r²SCAN predicts that Sb$_8$Te$_3$ (space group R-3m) has a volumetric mass density of 6.26 g/cm3, a decomposition energy ΔE$_d$ (compound minus competing phases) of 4 meV/atom, a cohesive energy of 2.52 eV atom⁻¹ and a N(E$_F$) of 0.06 per eV per atom. r2SCAN+U gives Fe$_3$Te$_3$O$_9$(TeO$_3$) (space group P2$_1$/c) a volumetric mass density of 5.63 g/cm3 and a decomposition energy ΔE$_d$ (compound minus competing phases) of 9 meV/atom. r²SCAN gives ZrAu$_2$ (space group I4/mmm) a volumetric mass density of 14.31 g/cm3, a decomposition energy ΔE$_d$ (compound minus competing phases) of -36 meV/atom, a cohesive energy of 4.82 eV atom⁻¹ and a N(E$_F$) of 0.34 per eV per atom. r²SCAN gives Mg2SnSe4 (space group Pnma) a volumetric mass density of 4.54 g/cm3, a decomposition energy ΔE$_d$ (compound minus competing phases) of 7 meV/atom and a cohesive energy of 3.41 eV atom⁻¹.